DFT results

At the DFT-PBEsol level, perovskite BaTiO3 with 2 La for Ba and 2 Sc for Ti in 8 formula units (one quasi-random cell, stress-free, space group Cm, pseudocubic axes a ≤ b ≤ c, single domain at 0 K and fixed strain) (remark: the same calculation in r2SCAN+rVV10 missed its lab check; the cell is polar, so this may be a frozen ferroelectric's response) shows an average static dielectric constant of 60.2, a zero-frequency relative permittivity along a of 53.9, a zero-frequency dielectric constant for E ∥ b of 53.9 and a c-axis static κ of 72.9.
According to DFT (r2SCAN), a Ga atom (bonded to 4 O; 2.60 Å from the defect) at interstitial H (charge -1; as a hydroxyl; nearest metals Zn at 2.4 Å, Ga at 2.5 Å, Ga at 2.6 Å, Zn at 2.6 Å and Ga at 2.9 Å) in amorphous Ga-Zn oxide (Ga:Zn = 1:1) (remark: not checked against measurements; a learned potential made the glass; metals trap two of the electrons; without the cell's charged background, about 0.2 eV higher per unit of positive charge; with the core hole its sign may differ) has a Ga 1s binding energy shift in the initial-state approximation, relative to the Ga mean in the pristine film of 0.01 eV and a change in the atom's initial-state Ga 1s binding energy on introducing the defect of 0.02 eV.
At the r2SCAN+rVV10 level, the reaction Cl(g) → Cl(surface) on tungsten (110) surface with a half-monolayer (2×1) oxygen overlayer in threefold hollow sites, after adsorption of 14.2 chlorine atoms per square nanometer (1.13 nm² surface cell) (remark: this method missed its lab check; a rebuilt layer, which a real surface needn't reach) shows an average ΔE of reaction over the coverage range from zero to the present coverage of -2.89 eV.
At the r2SCAN with half a core hole level, an O atom (neighbours Ga at 1.94 Å (which has 5 O), In at 2.06 Å (5 O), In at 2.11 Å (6 O)) in amorphous In-Ga-Zn oxide (In:Ga:Zn = 10:1:1) (defect-free, quenched sample 4, rearranged to a lower form, 1 eV broadening, energy scale calibrated to ZnO's measured peak) (remark: not checked against measurements; a learned potential made the glass) shows a peak absorption cross section at the oxygen K edge (1st peak out of 2) of 1.06 Mb and an absolute height of the 2nd of 2 peaks in the oxygen K-edge absorption spectrum of 0.98 Mb.